{"formula": "an O vacancy near the interface of amorphous Al2O3 on SnO(001)", "case": "7.6 Å into the SnO from interface 2, at a site bonded to 4 Sn", "xc": "r2SCAN+rVV10", "remark": "one site in one model; shallow levels aren't counted", "charge state with the lowest formation energy at every Fermi level in the SnO gap [e]": 0.00}